Computed values

Q: What does r2SCAN give for Zr2TaC3 (C2/m)?
A: The formation energy is -0.9 eV per atom.

Q: What does r2SCAN+rVV10 give for Cu2 Sb2 Y1 (No. 63)?
A: The formation energy is -0.5 eV per atom.

Q: What does r2SCAN+U give for Ag2 Cu1 Ga1 O4 (No. 10)?
A: The formation energy is -1.0 eV per atom.

Task: estimate the r2SCAN result for Lu5 Ni2 Pb1 (No. 140).
Answer: formation energy -0.4 eV per atom

Q: What does HSE06+D3 give for cerussite (PbCO3) (Pnma)?
A: The formation energy is -1.4 eV per atom.
Experiment gives PbCO3 (Pnma) a formation enthalpy of -700 kJ/mol (cerussite, 298 K).

Task: estimate the r2SCAN result for Al1 Mg4 Sc3 (No. 139).
Answer: formation energy -0.1 eV per atom

Q: What does r2SCAN give for Al3 Pd1 Si2 Y3 (No. 189)?
A: The formation energy is -0.8 eV per atom.

Q: What does r2SCAN+rVV10 give for Bi1 Sc4 Te3 (No. 139)?
A: The formation energy is -1.2 eV per atom.

Q: What does r2SCAN+rVV10 give for Li2CdI4 (Pnma)?
A: The formation energy is -1.1 eV per atom.

Task: estimate the r2SCAN result for Ge1 In1 Se3 (No. 148).
Answer: formation energy -0.5 eV per atom

Q: What does r2SCAN+rVV10 give for Rb2 Sn1 Te5 (No. 140)?
A: The formation energy is -0.7 eV per atom.

Task: estimate the r2SCAN+rVV10 result for Ba3 In2 P4 (No. 15).
Answer: formation energy -1.0 eV per atom

Q: What does r2SCAN give for Ga1 Ni2 Y2 (No. 71)?
A: The formation energy is -0.6 eV per atom.

Task: estimate the r2SCAN result for Ca3 In1 N3 (No. 176).
Answer: formation energy -0.7 eV per atom

Task: estimate the r2SCAN result for Bi1 Pd2 (No. 139).
Answer: formation energy -0.2 eV per atom

Q: What does r2SCAN give for lead orthostannate (No. 135)?
A: The formation energy is -1.5 eV per atom.